DFT results

[HSE06 ΔSCF on r2SCAN+rVV10 geometries] clean β-Si3N4(0001) slab, surface N atom (bonded to 2 Si, and to Ti of the adsorbate; 0.3 Å below the adsorbate-free surface's top heavy atom; N-Si 1.68 to 1.72 Å, N-adsorbate Ti 2.34 Å) beside reacted Ti(NMe2)4 (split into C6H18N3Ti (on N and Si) and C2H6N (on Si)), surface coverage 0.67 nm⁻² (remark: its lab check passed, but had no case like this; the surface is metastable, as it has a lower form; other products may be lower): EB(N 1s) (adsorbate-free surface E_vac = 0, calibrated to one experimental line) = 401.79 eV, N 1s core-level shift with respect to the substrate line = -0.87 eV
[HSE06 ΔSCF on r2SCAN+rVV10 geometries] amorphous SiO2 with 4.1 OH per nm², N atom (in a molecule with no bond to the surface; bonded to 2 H and C; accepting an H bond from O, donating 2 H bonds to O) of intact adsorbed tBuNH2, coverage 0.69 per nm² (remark: its lab check passed, but had no case like this; one small patch, and a learned potential made the glass; the surface is metastable, as it has a lower form; at best metastable, as a reacted form is lower): EB(N 1s) (adsorbate-free surface E_vac = 0, calibrated to one experimental line) = 404.84 eV